At the r²SCAN level, CsNbO₃ (R3m) shows an electron effective mass m* of 1.61 m₀.